DFT results

Calculations on Be on C's site next to Mg on C's site in C in Fd-3m (charge -1, spin 1/2, about Cs symmetry, nucleus: C with 3 C at 1.49 to 1.50 Å and 1 Mg at 2.01 Å, with the most spin) with HSE06 hybrid DFT yield a ¹³C isotropic hyperfine parameter a_iso of 126 MHz, a b(¹³C) (where A∥ = a + 2b) of 56.0 MHz, a N↑ − N↓ in the atom's Voronoi cell of 0.479 electrons, a spin-up minus spin-down s occupation in the atom's PAW sphere of 0.027 electrons and a l = 1 component of the spin population in the atom's PAW sphere of 0.305 electrons.